According to ωB97M-V//r2SCAN+rVV10, C2H2 adsorbed on bare Si(100), with buckled dimers (p(2×2)) (coverage 0.85 per nm², intact) (remark: the same calculation in r2SCAN+rVV10 missed its lab check) has an adsorption energy, negative when adsorption is favourable of -3.03 eV. According to DFT-r2SCAN, CdAuLa (P-62m) (cell and coordinates from the r²SCAN meta-GGA) has a ρ₀λ product along a (constant mean free path approximation) of 18.7 ×10⁻¹⁶ Ω m², a ρ₀λ product along c (constant mean free path approximation) of 11.6 ×10⁻¹⁶ Ω m² and a ρλ product (constant mean free path, from the direction-averaged conductivity) of 15.5 ×10⁻¹⁶ Ω m². According to CCSD(T)//ωB97X-D3(BJ), the gas-phase dissociative ionization e⁻ + i-C4H10 → tBu + H⁺ + 2 e⁻ (parent molecule: isobutane) has a 0 K thermochemical threshold energy of 17.70 eV. At the DFT-r2SCAN level, Ti,C-codoped wurtzite Al<sub>0.67</sub>Sc<sub>0.33</sub>N with 8.33% of the cation sites occupied by Ti and 8.33% of the anion sites by C (stress-free, Al<sub>28</sub>Sc<sub>16</sub>Ti<sub>4</sub>C<sub>4</sub>N<sub>44</sub> SQS supercell, one configuration) (remark: not checked against measurements) shows a cell length a of 3.307 Å and a lattice parameter c of 4.964 Å. According to RPBE on rescaled r2SCAN geometries, the F-O pair (F off-centre on a vacant Al site and interstitial O) in Al (Fm-3m) (pair at 2.33 Å in a cell of 108 lattice sites, bridged by 2 host atoms, 3 Al in the first shell of F, 4 in that of O) (remark: not checked against measurements; takes r2SCAN's k-mesh correction, which is too large for this functional; may include binding to the vacancy beside F; the interaction reaches far, so further shells and periodic images may matter) has a binding energy (positive for attraction) of 0.288 eV. At the optB88-vdW//rev-vdW-DF2 level, cyclo-CH<sub>2</sub>CH<sub>2</sub>CH<sub>2</sub>CHCHCH adsorbed on Cu(111) (remark: the same calculation in rev-vdW-DF2 missed its lab check) shows an energy of formation from CH<sub>4</sub>(g) and H<sub>2</sub>(g) of 5.31 eV. According to HSE06 on r2SCAN geometries, an O atom (bonded to 1 Ga and 3 Zn; 3.76 Å from the defect) at interstitial H (charge +1; as a hydroxyl; nearest metals Zn at 2.3 Å, Zn at 2.4 Å, Zn at 2.8 Å, In at 2.9 Å and Zn at 2.9 Å) in amorphous multicomponent oxide with In, Ga and Zn cations in a mole ratio of 4:2:3 (remark: such values missed their lab check; a learned potential made the glass) has a nuclear quadrupole coupling constant C_Q of ¹⁷O of 4.05 MHz. According to ωB97M-V//ωB97X-D3(BJ), the gas-phase dissociative electron attachment e⁻ + Ru(acac)2(CO) → Ru(acac)2⁻ + CO (acac: acetylacetonato) (remark: not checked against measurements) has a 0 K thermochemical threshold energy of 0.57 eV. At the r2SCAN+rVV10//rev-vdW-DF2 level, Rh(CH<sub>2</sub>CHCH<sub>2</sub>)<sub>2</sub>* dissociation into Rh(CH<sub>2</sub>CHCH<sub>2</sub>)* and CH<sub>2</sub>CHCH<sub>2</sub>* on Rh(211) (remark: the same calculation in rev-vdW-DF2 missed its lab check; the slab's lower magnetic state isn't used) shows an activation energy from the adsorbed reactant of 0.06 eV. According to DFT-PBEsol, TaNiB (Cmcm) (r2SCAN structure, axes c < a < b) has a v<sub>F</sub> (Fermi-surface average) of 4.22 ×10⁵ m/s. At the DD-r2SCAN level, the C-Si pair (CO–SiHf) in ordered Hf<sub>0.5</sub>Zr<sub>0.5</sub>O<sub>2</sub> (Pc) (ordered phase of the alloy, minimum-energy defect configuration at each q) (remark: its two charges lie on unlike sites or axes; not checked against measurements) shows a (2+/+) CTL above the VBM of 3.63 eV, a dε(+2/+1)/dP, referenced to the VBM of 39 meV/GPa and a pressure derivative of the (+2/+1) level depth below the conduction-band minimum of -26 meV/GPa. At the r2SCAN on r2SCAN+rVV10 geometries level, a Hf atom (in C6H18HfN3; bonded to 3 N, and to 4 O of the surface) of the adsorbed product of the step O-H* + Hf(NMe2)4 → O-Hf(NMe2)3* + HNMe2 on hydroxylated β-Ga2O3(010), with 5.8 terminal OH and 5.8 bridging OH per nm² (coverage 0.73 per nm²) (remark: the product may have lower forms) shows a Bader charge on Hf in the ground state of 2.51 e, a Bader charge of Hf with the core hole (hole charge included) of 2.55 e and a gain in QTAIM electron population of the adsorbate due to the core hole (exaggerates the charge transfer) of 0.33. At the B2GP-PLYP-D3(BJ)//ωB97X-D3(BJ) level, the gas-phase DEA reaction SF<sub>2</sub>Br + e⁻ → SF<sub>2</sub>⁻ + Br (remark: not checked against measurements) shows a 0 K thermochemical threshold energy of -1.05 eV. According to rev-vdW-DF2, the band of the bend of OH bonded to two Al and Mo (the 2nd highest in wavenumber of 4 such; one mode per cell) at the reacting site after the step O-H* + MoOCl4 → O-MoOCl3* + HCl on hydroxylated α-Al<sub>2</sub>O<sub>3</sub>(0001) with a bridging OH density of 15.3 nm⁻² (cell covering 1.4 square nanometres) (remark: not checked against measurements; the product may have lower forms) has a per-cell infrared absorption intensity for light polarized normal to the surface of 45 km/mol. According to DFT-r2SCAN, HfO<sub>2</sub> (T phase, P42/nmc symmetry) (in-plane cell vectors of the polar phase's (111) plane scaled by 0% biaxial strain, own orientation of lowest energy) (remark: the same calculation in r2SCAN+rVV10 missed its lab check) has a film energy relative to the polar orthorhombic phase (Pca2_1) film of 83.0 meV per formula unit. At the DFT-PBEsol level, CeO<sub>2</sub> (Fm-3m) (cubic fluorite phase) shows a cell length a of 5.401 Å. Experimentally, it has a = 5.411 Å (fluorite, powder, after six TPR/OSC redox cycles, XRD).